Computed values

According to rVV10, monoclinic SnPdSe₄ [C2/m] (input structure in space group C2/m) (remark: without LO-TO splitting) has a highest-frequency Γ mode without LO–TO splitting of 224 1/cm.